MS1 run on TiRuPtAl [P4mm] (remark: doubtful: it includes the strain energy of another functional's geometry) finished: E_f = -1.01 eV atom⁻¹
LDA run on cation-ordered rock-salt trilithium niobate (remark: doubtful: it includes the strain energy of another functional's geometry) finished: E_f = -2.74 eV atom⁻¹
PBEsol run on SnGe4CSi2 [P1] finished: E_f = 0.19 eV atom⁻¹
MS2 run on BSiGeAs [P-4] (remark: doubtful: it includes the strain energy of another functional's geometry) finished: E_f = -0.01 eV atom⁻¹
HSE06 run on Ca2Sr6NiPd [Amm2] finished: E_f = -0.16 eV atom⁻¹
vdW-DF-cx run on HfTaNbWC4 [Cm] finished: E_f = -0.63 eV atom⁻¹
PBEsol run on Ga2BiSbO8 [Cmmm] finished: E_f = -1.46 eV atom⁻¹
SCAN+rVV10 run on Pb3SSe2 [C2/c] (remark: doubtful: it includes the strain energy of another functional's geometry) finished: E_f = -0.58 eV atom⁻¹
HSE06 run on WPt2Ni2 [C2/m] (remark: doubtful: it includes the strain energy of another functional's geometry) finished: E_f = -0.19 eV atom⁻¹
r²SCAN run on TaNb2Mo2Si10 [Fmmm] finished: E_f = -0.42 eV atom⁻¹
PBEsol run on Co4Pt3Ni [Immm] finished: E_f = -0.07 eV atom⁻¹
HSE06 run on Pt6CuAgZn [Fmm2] finished: E_f = -0.20 eV atom⁻¹